First-principles data

## tetragonal Mn$_{2}$Ir$_{5}$AlB$_{2}$ [P4/mbm]
r²SCAN results
nearest-neighbour Ir–B distance: 2.15 angstrom
nearest-neighbour Ir–Al distance: 2.55 angstrom
nearest-neighbour Mn–B distance: 2.60 angstrom